{"compound": "MgSc2Pt2", "space_group": "P4/mbm", "method": "optPBE-vdW", "electronic density of states near the Fermi level (within about 0.4 eV) [states/eV per atom]": 0.749}
{"compound": "YCu3O4", "space_group": "Pm-3n", "system": "neutral C_{i} defect, 32-site supercell", "method": "LDA+U", "electronic density of states near the Fermi level (within about 0.4 eV) [states/eV per atom]": 0.343}
{"compound": "YPd5Sn", "space_group": "P4/mmm", "system": "neutral Pd_{Sn} defect, 28-site supercell", "method": "r2SCAN+SOC", "electronic density of states near the Fermi level (within about 0.4 eV) [states/eV per atom]": 0.430}
{"compound": "Mg4Rh3Ni", "space_group": "R-3m", "system": "neutral v_{Rh} defect (8-fold site), 32-site supercell", "method": "hybrid DFT (HSE06)", "electronic density of states near the Fermi level (within about 0.4 eV) [states/eV per atom]": 0.355}
{"compound": "Ir3PtGa4", "space_group": "P4/mmm", "method": "DFT (PBEsol)", "electronic density of states near the Fermi level (within about 0.4 eV) [states/eV per atom]": 0.261}
{"compound": "Ca2MgNi4Sb3", "space_group": "P-4m2", "system": "In substituting for Mg, 1 in 4", "method": "BEEF-vdW", "electronic density of states near the Fermi level (within about 0.4 eV) [states/eV per atom]": 0.571}
{"compound": "YAg3Pd8Bi4", "space_group": "I4/mmm", "method": "MS0", "electronic density of states near the Fermi level (within about 0.4 eV) [states/eV per atom]": 0.427}
{"compound": "TaAl", "space_group": "P63/mmc", "system": "neutral v_{Ta} defect, 36-site supercell", "method": "DFT (r2SCAN)", "electronic density of states near the Fermi level (within about 0.4 eV) [states/eV per atom]": 0.541}
{"compound": "Ag4BiSb", "space_group": "F-43m", "system": "Si_{Bi} defect, sublattice concentration 1/4", "method": "r2SCAN+SOC", "electronic density of states near the Fermi level (within about 0.4 eV) [states/eV per atom]": 0.381}
{"compound": "ZrMo2SiC4", "space_group": "P3m1", "system": "In_{Zr} defect, sublattice concentration 1/4", "method": "DFT (r2SCAN)", "electronic density of states near the Fermi level (within about 0.4 eV) [states/eV per atom]": 0.381}
{"compound": "Hf8C4N", "space_group": "R-3m", "method": "DFT (PBEsol)", "remark": "doubtful: the average over energy may be far from the value at the Fermi level itself, and can even change the other way", "electronic density of states near the Fermi level (within about 0.4 eV) [states/eV per atom]": 0.350}
{"compound": "La4Sb3O4", "space_group": "C2", "system": "neutral v_{La} defect (site 2 of 3), 33-site supercell", "method": "HISS", "electronic density of states near the Fermi level (within about 0.4 eV) [states/eV per atom]": 0.219}
{"compound": "Cu7Si", "space_group": "Immm", "method": "WC", "electronic density of states near the Fermi level (within about 0.4 eV) [states/eV per atom]": 0.257}
{"compound": "CrPd5P", "space_group": "P4/mmm", "system": "Se_{P} defect, sublattice concentration 1/4", "method": "DFT (r2SCAN)", "electronic density of states near the Fermi level (within about 0.4 eV) [states/eV per atom]": 0.659, "spin polarization around the Fermi energy [%]": 64.01, "total spin moment per cell [Bohr magnetons]": 14.89, "max. atomic spin moment ms [Bohr magnetons]": 3.639}
{"compound": "NbSn2S6", "system": "sheet", "method": "hybrid DFT (HSE06)", "electronic density of states near the Fermi level (within about 0.4 eV) [states/eV per atom]": 0.202}
{"compound": "Ca2Pt3CuAl4", "space_group": "C222", "system": "Ga_{Al} defect (site 1 of 3), sublattice concentration 1/12", "method": "DFT (r2SCAN)", "electronic density of states near the Fermi level (within about 0.4 eV) [states/eV per atom]": 0.464}
{"compound": "TaNbW4", "space_group": "P-1", "method": "N12", "electronic density of states near the Fermi level (within about 0.4 eV) [states/eV per atom]": 0.469}
{"compound": "YZrSb", "space_group": "I4/mmm", "system": "neutral v_{Zr} defect, 30-site supercell", "method": "mBEEF", "electronic density of states near the Fermi level (within about 0.4 eV) [states/eV per atom]": 0.919}
{"compound": "LiTbCu2P2", "space_group": "C2/m", "system": "Mg substituting for Li, 1 in 4", "method": "hybrid DFT (HSE06)", "electronic density of states near the Fermi level (within about 0.4 eV) [states/eV per atom]": 0.123, "spin polarization around the Fermi energy [%]": 23.63, "total spin moment per cell [Bohr magnetons]": 24.34, "max. atomic spin moment ms [Bohr magnetons]": 6.046}
{"compound": "Hf4C3Sb", "space_group": "P63/mmc", "system": "P_{C} defect (site 1 of 2), sublattice concentration 1/18", "method": "DFT (PBEsol)", "remark": "doubtful", "electronic density of states near the Fermi level (within about 0.4 eV) [states/eV per atom]": 0.353}
{"compound": "TiTa6W", "space_group": "Pm-3", "system": "Hf substituting for Ti, 1 in 4", "method": "rev-vdW-DF2", "electronic density of states near the Fermi level (within about 0.4 eV) [states/eV per atom]": 1.027}
{"compound": "HfTa2C2", "space_group": "Immm", "method": "DFT (PBEsol)", "electronic density of states near the Fermi level (within about 0.4 eV) [states/eV per atom]": 0.315}
{"compound": "TaW6Mo", "space_group": "P4/mmm", "system": "Nb substituting for Ta, 1 in 4", "method": "DFT (r2SCAN)", "electronic density of states near the Fermi level (within about 0.4 eV) [states/eV per atom]": 0.386}
{"compound": "DyCo2Si2", "space_group": "I4/mmm", "method": "DFT (r2SCAN)", "electronic density of states near the Fermi level (within about 0.4 eV) [states/eV per atom]": 0.684, "spin polarization around the Fermi energy [%]": -23.26, "max. atomic spin moment ms [Bohr magnetons]": 4.878}
{"compound": "Si8Ge5Sn3", "space_group": "Cm", "system": "P_{Si} defect (site 7 of 8), sublattice concentration 1/16", "method": "DFT-LDA", "electronic density of states near the Fermi level (within about 0.4 eV) [states/eV per atom]": 0.192}
{"compound": "NpPd2Si2", "space_group": "I4/mmm", "method": "DFT-LDA", "remark": "not the ground state", "electronic density of states near the Fermi level (within about 0.4 eV) [states/eV per atom]": 1.757, "spin polarization around the Fermi energy [%]": 63.18, "max. atomic spin moment ms [Bohr magnetons]": 3.397}
{"compound": "Sb4AsTe7", "space_group": "P-3m1", "system": "Ge_{As} defect, sublattice concentration 1/4", "method": "PBEsol+D3(BJ)", "remark": "doubtful", "electronic density of states near the Fermi level (within about 0.4 eV) [states/eV per atom]": 0.346}
{"compound": "Hf2ZrAgN", "space_group": "P4/mmm", "system": "neutral B_{i} defect, 30-site supercell", "method": "DFT (PBEsol)", "electronic density of states near the Fermi level (within about 0.4 eV) [states/eV per atom]": 0.502}
{"compound": "NbMo3Se4Te4", "space_group": "P3m1", "system": "Fe_{Mo} defect (next to 6 Te), 8.33% Fe doping", "method": "r2SCAN+rVV10", "electronic density of states near the Fermi level (within about 0.4 eV) [states/eV per atom]": 0.259, "spin polarization around the Fermi energy [%]": 15.88, "max. atomic spin moment ms [Bohr magnetons]": 2.645}
{"compound": "ZrGe", "space_group": "Pnma", "method": "DFT-LDA", "remark": "doubtful: the average over energy may be far from the value at the Fermi level itself, and can even change the other way", "electronic density of states near the Fermi level (within about 0.4 eV) [states/eV per atom]": 0.327}
{"compound": "BaMgZn2Al2", "space_group": "P-3m1", "system": "neutral v_{Al} defect, 24-site supercell", "method": "DFT (PBEsol)", "electronic density of states near the Fermi level (within about 0.4 eV) [states/eV per atom]": 0.486}
{"compound": "ScPtGa", "space_group": "P31m", "system": "Hg_{Ga} defect, sublattice concentration 1/9", "method": "hybrid DFT (HSE06)", "electronic density of states near the Fermi level (within about 0.4 eV) [states/eV per atom]": 0.471}